Simulation summary

With HISS, we obtain for an O-O dimer formed by self-trapped holes (peroxide, defect charge +2) in a-InGaZnO<sub>4</sub> at a reduced mass density of 5.53 g/cm³ (on atoms within a few Å of an O site at the top of the valence band, originally bonded to Ga at 2.00 Å, Zn at 2.06 Å, In at 2.08 Å, In at 2.16 Å) (remark: a learned potential made the glass; not checked against measurements, and a related check on crystals missed; one site in one model; includes a lasting rearrangement of the glass) a (0/+2) charge transition level below the CBM of 2.43 eV and a (0/+2) charge transition level above the VBM of 1.02 eV.

Calculations on Cl_O in amorphous In-Zn oxide (In:Zn = 2:1) (on a host O site, original nearest neighbours Zn (2.07 Å), Zn (2.10 Å), In (2.17 Å) and In (2.32 Å)) with HSE06 (relaxed in HSE06) (remark: a learned potential made the glass; not checked against measurements; one site in one model; includes a lasting rearrangement of the glass) yield a (−1/+1) charge transition level below the CBM of -1.58 eV.

With HSE06 (relaxed in HSE06), we obtain for missing oxygen atom in amorphous In-Ga-Zn oxide with In, Ga and Zn in the atomic ratio 1:4:1 (174-atom model no. 5) (remark: a learned potential made the glass; not checked against measurements; the RPA puts such levels lower in energy) a (+2/0) charge transition level below the conduction band minimum, between the most stable site of each charge state of 0.26 eV.

Calculations on O_i in a-In-Ga-Zn-O (In:Ga:Zn = 2:1:2) (site hosting a peroxo group at net defect charge 0, with Ga–O (1.98 Å) and In–O (2.24 Å) bonds to one atom and two Zn–O bonds (1.95, 1.99 Å) to the other) with HISS (remark: a learned potential made the glass; not checked against measurements, and a related check on crystals missed; a single hole may be bound too weakly; one site in one model; a lower form of another sort isn't counted) yield a (−1/0) charge transition level below the CBM of 0.57 eV, a (−2/−1) charge transition level below the CBM of 1.93 eV, an acceptor ionization energy (−1/0) of 2.57 eV and a (−2/−1) charge transition level above the VBM of 1.21 eV.

With DD-PBE0, we obtain for N_O in amorphous In-Ga oxide (In:Ga = 3:1) (O site, d(O–In) = 2.13, 2.21, 2.31, 2.64 Å in the pristine structure) (remark: a learned potential made the glass; not checked against measurements, and a related check on crystals missed; a single hole may be bound too weakly; one site in one model) a donor ionization energy (0/+1) of 1.11 eV, a (−1/0) charge transition level below the CBM of 0.52 eV, a (0/+1) charge transition level above the VBM of 1.92 eV and an acceptor ionization energy (−1/0) of 2.51 eV.

With HISS, we obtain for the N_O defect in a-In-Ga-Zn-O with a cation ratio of In:Ga:Zn = 3:2:1 (first coordination shell of the O site before defect formation: Ga 1.87 Å, Zn 2.04 Å, Zn 2.09 Å, In 2.10 Å) (remark: a learned potential made the glass; not checked against measurements, and a related check on crystals missed; a single hole may be bound too weakly; one site in one model; includes a lasting rearrangement of the glass) a donor ionization energy (0/+1) of 1.63 eV and a (0/+1) charge transition level above the VBM of 1.82 eV.

Calculations on O at an interstitial site in amorphous Ga-Zn oxide (Ga:Zn = 1:5 at. ratio) (site where the 0 charge state forms a peroxide anion, one O coordinated to three Zn at 2.01, 2.05 and 2.08 Å, the other to two Zn at 2.00 and 2.14 Å) with DD-PBE0 (remark: a learned potential made the glass; not checked against measurements, and a related check on crystals missed; one site in one model; includes a lasting rearrangement of the glass) yield a (−2/0) charge transition level below the CBM of 1.58 eV and a (−2/0) charge transition level above the VBM of 2.05 eV.

Calculations on interstitial O in amorphous In-Ga oxide (In:Ga = 1:2) (at a site where it rests at charge 0 as a peroxide ion, with O bonded to Ga at 1.95 Å, In at 2.31 Å, In at 2.54 Å, and O bonded to In at 2.19 Å, In at 2.22 Å, In at 2.49 Å) with HSE06 (remark: a learned potential made the glass; not checked against measurements, and a related check on crystals missed; a single hole may be bound too weakly; one site in one model) yield a (−1/0) charge transition level below the CBM of 1.48 eV, a (−2/−1) charge transition level below the CBM of 1.34 eV, an acceptor ionization energy (−1/0) of 1.41 eV and a (−2/−1) charge transition level above the VBM of 1.55 eV.

With HSE06 (relaxed in HSE06), we obtain for interstitial O in amorphous In-Ga-Zn oxide (In:Ga:Zn = 4:1:1) (at a site where it rests at charge 0 as a peroxide ion, with O bonded to In at 2.12 Å, In at 2.29 Å, and O bonded to Ga at 2.07 Å, In at 2.17 Å, In at 2.49 Å) (remark: a learned potential made the glass; not checked against measurements, and a related check on crystals missed; one site in one model) a (−1/0) charge transition level below the CBM of 0.56 eV and an acceptor ionization energy (−1/0) of 1.74 eV.

Calculations on O interstitial in amorphous Ga<sub>2</sub>O<sub>3</sub> (at a site where it relaxes in charge state 0 to a peroxide ion, with O–Ga bonds of 1.88 and 2.15 Å on one O and 1.98 and 2.08 Å on the other) with HSE06 (remark: a learned potential made the glass; not checked against measurements, and a related check on crystals missed; the RPA puts such levels lower in energy; one site in one model) yield a (−2/0) charge transition level below the CBM of 1.76 eV.

Calculations on an intact O<sub>2</sub> molecule in the interstitial space of amorphous In–Ga–Zn oxide (In/Ga/Zn = 5/1/3) (site: beside a void, form at q = 0: triplet O<sub>2</sub>, metal bonds: none on either O) with HSE06 (relaxed in HSE06) (remark: a learned potential made the glass; not checked against measurements, and a related check on crystals missed; one site in one model) yield a (−1/0) charge transition level below the CBM of 0.44 eV.

Calculations on C on B's site beside an adatom of H in free-standing monolayer h-BN with HSE06 (remark: one charge is never the lowest in HSE06 (negative U); the conduction band edge is a weakly bound state; such values missed their lab check) yield a donor ionization energy (0/+1) of 6.25 eV.

With r2SCAN, we obtain for N on O's site in amorphous In-Ga-Zn oxide (In:Ga:Zn = 10:1:1) (at an O site originally bonded to Ga at 1.87 Å, In at 2.19 Å, In at 2.31 Å) (remark: a learned potential made the glass; not checked against measurements, and a related check on crystals missed; a single hole may be bound too weakly; one site in one model) a donor ionization energy (0/+1) of 0.80 eV and a (0/+1) charge transition level above the VBM of 0.23 eV.

Calculations on the Cl_O defect in a-In-Ga-Zn-O with a cation ratio of In:Ga:Zn = 1:3:2 (O site with Ga–O = 1.82 Å and Zn–O = 1.99, 2.00, 2.02 Å before defect formation) with HSE06 (relaxed in HSE06) (remark: a learned potential made the glass; not checked against measurements; one site in one model; includes a lasting rearrangement of the glass) yield a (−1/+1) charge transition level below the CBM of -0.18 eV.

Calculations on self-trapped holes (a peroxide at charge +2) in amorphous In-Zn oxide (In:Zn = 5:1) (on atoms within a few Å of an O site at the top of the valence band, originally bonded to Zn at 1.94 Å, In at 2.08 Å, In at 2.11 Å, Zn at 2.18 Å) with HISS (remark: a learned potential made the glass; not checked against measurements, and a related check on crystals missed; one site in one model) yield a (0/+2) charge transition level below the CBM of 1.33 eV and a (0/+2) charge transition level above the VBM of 1.50 eV.

With DD-PBE0, we obtain for the F_O defect in a-In-Ga-Zn-O with a cation ratio of In:Ga:Zn = 1:3:6 (oxygen site, original nearest neighbors: Ga 1.79 Å, Zn 1.90 Å, Zn 2.00 Å) (remark: a learned potential made the glass; not checked against measurements; one site in one model; a lower form of another sort isn't counted) a (−1/+1) charge transition level below the CBM of -0.01 eV.

With r2SCAN, we obtain for the N_O defect in a-In-Ga-Zn-O with a cation ratio of In:Ga:Zn = 1:1:2 (O site originally coordinated by Ga (1.90 Å), two Zn (2.08 and 2.25 Å) and In (2.09 Å)) (remark: a learned potential made the glass; not checked against measurements, and a related check on crystals missed; a single hole may be bound too weakly; one site in one model) a (−1/0) charge transition level below the CBM of 1.09 eV and an acceptor ionization energy (−1/0) of 0.24 eV.

Calculations on the F_O defect in a-In-Ga-Zn-O with a cation ratio of In:Ga:Zn = 1:2:1 (oxygen position formerly bound to gallium (1.83 Å), indium (2.06 Å) and zinc (2.19 Å)) with HSE06 (relaxed in HSE06) (remark: a learned potential made the glass; not checked against measurements; one site in one model; may include the glass's own relaxation; includes a lasting rearrangement of the glass) yield a (−1/+1) charge transition level below the CBM of -0.64 eV.

With HSE06 (relaxed in HSE06), we obtain for Cl_O in amorphous Ga-Zn oxide (Ga:Zn = 2:1) (O site, first coordination shell in the undefected structure: 2 Ga (1.82, 1.84 Å) + 1 Zn (1.95 Å)) (remark: a learned potential made the glass; not checked against measurements; one site in one model; includes a lasting rearrangement of the glass) a (−1/+1) charge transition level below the CBM of -0.36 eV.

With HSE06, we obtain for H_O (one H on an O site) in amorphous In-Ga-Zn oxide with In:Ga:Zn = 2:3:1 (per-site values, averaged) (remark: a learned potential made the glass; not checked against measurements; the RPA puts such levels lower in energy; some of its traps are shallow in r2SCAN, and may ionise in a larger cell) a (−1/+1) charge transition level below the CBM of -0.59 eV and a position of the +1/-1 charge-state transition below the conduction band bottom, once each charge state has taken any downhill hop of -0.67 eV.

With HSE06 (relaxed in HSE06), we obtain for O at an interstitial site in amorphous In-Ga oxide (In:Ga = 1:5 at. ratio) (at a site where it relaxes in charge state 0 to a peroxide ion, with O–Ga bonds of 1.91 and 2.07 Å on one O and 1.98 and 2.29 Å on the other) (remark: a learned potential made the glass; not checked against measurements, and a related check on crystals missed; one site in one model) a (−1/0) charge transition level below the CBM of 0.88 eV, a (−2/−1) charge transition level below the CBM of 1.42 eV, a (−2/0) charge transition level above the VBM of 2.08 eV, an acceptor ionization energy (−1/0) of 2.35 eV and a (−2/−1) charge transition level above the VBM of 1.81 eV.

Calculations on N_O in amorphous In-Ga oxide (In:Ga = 2:1) (oxygen site, original nearest neighbors: Ga 1.90 Å, In 2.03 Å, In 2.18 Å) with HSE06 (remark: a learned potential made the glass; not checked against measurements, and a related check on crystals missed; a single hole may be bound too weakly; one site in one model) yield a donor ionization energy (0/+1) of 0.14 eV, a (−1/0) charge transition level below the CBM of 0.04 eV, a (0/+1) charge transition level above the VBM of 2.25 eV and an acceptor ionization energy (−1/0) of 2.35 eV.

Calculations on V_O in amorphous In-Zn-O (In:Zn = 1:2 at. ratio) (average over samples) with r2SCAN (remark: a learned potential made the glass; not checked against measurements; the RPA puts such levels lower in energy; some of its traps are shallow in r2SCAN, and may ionise in a larger cell) yield a (+2/0) charge transition level below the conduction band minimum, between the most stable site of each charge state of -0.63 eV.

With r2SCAN, we obtain for N on O's site in amorphous Ga-Zn oxide (Ga:Zn = 1:1) (at an O site originally bonded to Ga at 1.83 Å, Ga at 1.84 Å, Zn at 1.98 Å) (remark: a learned potential made the glass; not checked against measurements, and a related check on crystals missed; a single hole may be bound too weakly; one site in one model) a (−1/0) charge transition level below the CBM of 1.00 eV and an acceptor ionization energy (−1/0) of 0.85 eV.